Computed values

DFT (PBEsol) predicts that CdZn3Se4 (space group R3m) has an enthalpy of formation of -0.6 eV per atom. r2SCAN+rVV10 gives Cl8Ge2Ti (space group C2/m) an enthalpy of formation of -1.3 eV per atom. N12 gives Al4As7In4N (space group R3m) an enthalpy of formation of -0.2 eV per atom. PET-OMAD-S (machine-learned potential) predicts that barium magnesium hydride (Ba2MgH6) (space group P-3m1) has an enthalpy of formation of -0.5 eV per atom.